Computed values

formula & case & functional & remark & anharmonicity-corrected wavenumber (Morse model) [cm⁻¹] \\
\hline
amorphous SiO2 slab bearing 4.1 OH per square nanometer of surface & band of the O-H stretch of hydrogen-bonded OH bonded to Si (the higher in wavenumber of 2 such; one mode per cell) at the reacting site before the step O-H* + SiMe3(NC4H8) → O-SiMe2(NC4H8)* + CH4, 1.5 nm² supercell & r2SCAN+rVV10 & such values missed their lab check in r2SCAN+rVV10; one small patch, and a learned potential made the glass; rough for a hydrogen-bonded group & 3393 \\